Ba4MgZn [P4/mmm] by HISS => elastic stiffness constant C33 21.30 GPa, elastic stiffness constant C44 8.50 GPa, Poisson's ratio from the Hill-averaged bulk and shear moduli 0.207, aggregate compressional wave velocity VP 2.647 km s⁻¹, speed of sound (shear waves, polycrystal) 1.609 km s⁻¹, Debye temperature ΘD from the average sound velocity 145.6 K
BiSnTe3 [R-3, No. 148] by rVV10 (remark: without LO-TO splitting) => top zone-centre optical mode 194 cm-1